Crystal & Space group & System & Functional & Remark & Result \\
\hline
Cu2HOCl & P4mm & - & optB88-vdW & - & V/N 13.2 A^3/atom \\
Mo$_4$InC$_2$As & No. 187 & - & GGA-PBEsol & - & DOS near E$_F$ (about ±0.2 eV) 0.589 states/eV per atom; isotropic shear modulus μ (Hill approximation) 80.28 GPa; VRH Young's modulus 213.0 GPa; single-crystal elastic constant C11 297.9 GPa; single-crystal elastic constant C12 118.2 GPa; single-crystal elastic constant C13 175.2 GPa \\
Na$_2$LiAg$_3$C$_6$ & No. 155 & - & HSE06 hybrid DFT & - & theoretical bandgap 3.09 eV \\
CaLaPdAg & No. 216 & - & MACE-MPA-0 (machine-learned potential) & - & isotropic shear modulus μ (Hill approximation) 16.49 GPa; VRH Young's modulus 44.41 GPa; single-crystal elastic constant C11 77.00 GPa; single-crystal elastic constant C12 34.05 GPa; single-crystal elastic constant C44 13.80 GPa; Poisson's ratio (Hill) 0.347 \\
MoCl$_6$ & No. 162 & at 1 GPa & PBE0 & - & theoretical minimum vertical band gap 2.574 eV \\
CaAgSeCl & No. 166 & - & LDA (VWN) & - & directionally averaged hole effective mass (harmonic mean) 0.654 m_0 \\
cobalt(II) oxide (CoO) & No. 36 & - & HSE12s & doubtful: it relaxed to a cell whose proportions differ from the given one's by over 8% & total magnetic moment per atom 0.00 μB/atom \\
CdHgTl2Cl2 & P-4m2 & - & HSE12 & doubtful & DOS near E$_F$ (about ±0.4 eV) 0.072 states/eV per atom \\
CdI2-type nickel dioxide & - & ε_[1$\bar{1}$00] = -0.75%, uniaxial & rev-vdW-DF2 & without LO-TO splitting & highest-frequency Γ mode without LO–TO splitting 637 1/cm \\
ordered ScSb$_{0.2}$As$_{0.8}$ & No. 71 & - & AM05 & doubtful: it includes the strain energy of another functional's geometry & formation energy -1.26 eV per atom \\
CaCuGeH & No. 129 & - & rev-vdW-DF2 & - & DOS near E$_F$ (about ±0.2 eV) 0.341 states/eV per atom \\
SrCaLa$_4$In$_2$N$_2$ & No. 139 & ε_[110] = +1.2%, uniaxial & GGA-PBEsol & doubtful: the average over energy may be far from the value at the Fermi level itself, and can even change the other way & DOS near E$_F$ (about ±0.2 eV) 0.548 states/eV per atom \\